First-principles data

Calculations on MoCuF$_{6}$ (P-1) with r2SCAN+U yield a linear pressure coefficient of E$_{g}$ of -4.5 meV/GPa, a calculated band gap volume deformation potential of 0.12 eV, a calculated derivative of the smallest direct gap with respect to ln V of -0.19 eV, a normalized volume derivative of the magnetic moment, (V/M)(dM/dV) of 0.00 and a bulk modulus B of 26.7 GPa.
With r2SCAN+rVV10, we obtain for Ag2HgSnS4 (I-42m) a linear pressure coefficient of E$_{g}$ of 17.3 meV/GPa, a calculated band gap volume deformation potential of -1.05 eV, a calculated derivative of the smallest direct gap with respect to ln V of -1.05 eV and a bulk modulus B of 60.8 GPa.
With r2SCAN+rVV10, we obtain for RbP$_{5}$ (Pmc2$_{1}$) a linear pressure coefficient of E$_{g}$ of -27.6 meV/GPa, a calculated band gap volume deformation potential of 0.64 eV, a calculated derivative of the smallest direct gap with respect to ln V of -0.13 eV and a bulk modulus B of 23.3 GPa.
With DFT (r2SCAN), we obtain for CoSi$_{3}$P$_{3}$ (P2$_{1}$) a linear pressure coefficient of E$_{g}$ of 8.4 meV/GPa, a calculated band gap volume deformation potential of -1.07 eV, a calculated derivative of the smallest direct gap with respect to ln V of -0.12 eV and a bulk modulus B of 127 GPa.
With r2SCAN+rVV10, we obtain for Ag$_{3}$Nd$_{2}$CsTe$_{5}$ (Cmcm) (remark: 4f levels left out) a linear pressure coefficient of E$_{g}$ of -74.7 meV/GPa, a calculated band gap volume deformation potential of 2.72 eV, a calculated derivative of the smallest direct gap with respect to ln V of 1.88 eV and a bulk modulus B of 36.5 GPa.
With r2SCAN+U, we obtain for MoSrF$_{7}$ (P2$_{1}$) a linear pressure coefficient of E$_{g}$ of 2.7 meV/GPa, a calculated band gap volume deformation potential of -0.16 eV, a calculated derivative of the smallest direct gap with respect to ln V of -0.04 eV, a normalized volume derivative of the magnetic moment, (V/M)(dM/dV) of 0.05 and a bulk modulus B of 58.6 GPa.
With r2SCAN+U, we obtain for BiCr2SbO8 (Cmmm) a linear pressure coefficient of E$_{g}$ of 15.0 meV/GPa, a calculated band gap volume deformation potential of -3.05 eV, a calculated derivative of the smallest direct gap with respect to ln V of -2.96 eV, a normalized volume derivative of the magnetic moment, (V/M)(dM/dV) of 0.17 and a bulk modulus B of 204 GPa.
With DFT (r2SCAN), we obtain for Sc2CrHfS6 (R3) a linear pressure coefficient of E$_{g}$ of -37.5 meV/GPa, a calculated band gap volume deformation potential of 3.04 eV, a calculated derivative of the smallest direct gap with respect to ln V of 3.08 eV, a normalized volume derivative of the magnetic moment, (V/M)(dM/dV) of 0.40 and a bulk modulus B of 81.0 GPa.
Calculations on Ca6ZrS8 (Fm-3m) with DFT (r2SCAN) yield a linear pressure coefficient of E$_{g}$ of -36.5 meV/GPa, a calculated band gap volume deformation potential of 2.00 eV, a calculated derivative of the smallest direct gap with respect to ln V of 2.00 eV and a bulk modulus B of 54.7 GPa.
With DFT (r2SCAN), we obtain for NaZnHP2O7 (P-1) a linear pressure coefficient of E$_{g}$ of 66.4 meV/GPa, a calculated band gap volume deformation potential of -4.27 eV, a calculated derivative of the smallest direct gap with respect to ln V of -4.56 eV and a bulk modulus B of 64.2 GPa.
With r2SCAN+rVV10, we obtain for ScY$_{2}$LaS$_{6}$ (R3) a linear pressure coefficient of E$_{g}$ of -7.6 meV/GPa, a calculated band gap volume deformation potential of 0.54 eV, a calculated derivative of the smallest direct gap with respect to ln V of -0.08 eV and a bulk modulus B of 71.3 GPa.
With r2SCAN+rVV10, we obtain for InLaSr$_{2}$Se$_{5}$ (Cmc2$_{1}$) a linear pressure coefficient of E$_{g}$ of 4.3 meV/GPa, a calculated band gap volume deformation potential of -0.17 eV, a calculated derivative of the smallest direct gap with respect to ln V of -0.17 eV and a bulk modulus B of 38.9 GPa.
Calculations on RuCs$_{4}$O$_{4}$ (C2/m) with r2SCAN+rVV10 yield a linear pressure coefficient of E$_{g}$ of 4.6 meV/GPa, a calculated band gap volume deformation potential of -0.14 eV, a calculated derivative of the smallest direct gap with respect to ln V of -0.37 eV, a normalized volume derivative of the magnetic moment, (V/M)(dM/dV) of 0.08 and a bulk modulus B of 30.3 GPa.
Calculations on C$_{10}$H$_{12}$O$_{3}$ (P2$_{1}$) with r2SCAN+rVV10 yield a linear pressure coefficient of E$_{g}$ of -129 meV/GPa, a calculated band gap volume deformation potential of 1.77 eV, a calculated derivative of the smallest direct gap with respect to ln V of -0.02 eV and a bulk modulus B of 13.7 GPa.
Calculations on C4H10O (P1) with r2SCAN+rVV10 yield a linear pressure coefficient of E$_{g}$ of 241 meV/GPa, a calculated band gap volume deformation potential of -2.66 eV, a calculated derivative of the smallest direct gap with respect to ln V of -2.68 eV and a bulk modulus B of 11.1 GPa.
Calculations on In$_{2}$YTlBr$_{6}$ (R3) with r2SCAN+rVV10 yield a linear pressure coefficient of E$_{g}$ of -486 meV/GPa, a calculated band gap volume deformation potential of 4.18 eV, a calculated derivative of the smallest direct gap with respect to ln V of 3.23 eV and a bulk modulus B of 8.6 GPa.